{"compound": "LaNbB4", "space_group": "P6/mmm", "method": "PET-OMat-S (machine-learned potential)", "E_f [eV/atom]": -0.56}
{"compound": "Ba4N2S", "space_group": "Fd-3m, cubic", "method": "PBEsol+D3(BJ)", "E_f [eV/atom]": -1.22}
{"compound": "Al5Sb4As", "space_group": "R-3m", "method": "r2SCAN", "E_f [eV/atom]": -0.01}
{"compound": "AlBN2", "space_group": "R3m, rhombohedral", "method": "RPA@r²SCAN", "E_f [eV/atom]": -1.05}
{"compound": "Mg2LaInSi", "space_group": "I4mm, tetragonal", "method": "optB86b-vdW", "remark": "doubtful: it includes the strain energy of another functional's geometry", "E_f [eV/atom]": -0.40}
{"compound": "Au4CuSn4", "space_group": "I-42m, tetragonal", "method": "r2SCAN", "E_f [eV/atom]": -0.06}
{"compound": "HfSn2S6", "system": "sheet", "method": "PBEsol", "E_f [eV/atom]": -0.77}
{"compound": "MoNi3", "space_group": "R-3m", "method": "r²SCAN+rVV10", "E_f [eV/atom]": 0.19}
{"compound": "Cu3ScAl2Se6", "space_group": "C2, monoclinic", "method": "r²SCAN+D3(BJ)-ATM", "E_f [eV/atom]": -0.82}
{"compound": "Hf4Ga2S", "space_group": "C2/m, monoclinic", "method": "LDA", "remark": "doubtful: it includes the strain energy of another functional's geometry", "E_f [eV/atom]": -0.86}
{"compound": "RhCo3C", "space_group": "Pm-3m, cubic", "method": "SCAN+rVV10", "remark": "doubtful", "E_f [eV/atom]": 0.22}
{"compound": "Hf3Mn2Ag", "space_group": "P4/mmm, tetragonal", "method": "PBEsol", "E_f [eV/atom]": -0.15}
{"compound": "Rh2Ni4In7Sn", "space_group": "Pm, monoclinic", "method": "HSE06", "E_f [eV/atom]": -0.16}
{"compound": "LiCuS", "space_group": "Cmcm, orthorhombic", "method": "r2SCAN", "E_f [eV/atom]": -0.82}
{"compound": "Sn3InN", "space_group": "Pm-3m, cubic", "method": "r2SCAN", "E_f [eV/atom]": 0.52}
{"compound": "Ru4NiRh3Co6", "space_group": "Pm, monoclinic", "method": "HSE06", "remark": "doubtful: it includes the strain energy of another functional's geometry", "E_f [eV/atom]": -0.01}